Calculated properties

formula & space group & theory & computed energy band gap [eV] & experiment \\
\hline
rhombohedral Al4C3 & - & DD-RSH-CAM & 2.3 & band gap = 3.0 eV (approximate value) \\
Sc2Ni & Fd-3m & DFT-r2SCAN & 0.0 & band gap = 0 eV (fcc, a metal, no gap) \\
CaLa7Y24O48 & R-3 & DFT-HSE06 & 0.0 & - \\
GaMg2AgTe4 & No. 121 & DFT-HSE06 & 2.2 & - \\